Calculated properties

When Ru diffusion along the Σ11 [1-10] symmetric tilt boundary with a (113) boundary plane in fcc Ir is calculated with RPBE (remark: the same calculation in r2SCAN missed its lab check; not relaxed in its magnetic state), the segregation energy from its most stable site in bulk Ir (negative if bound) is 0.00 eV.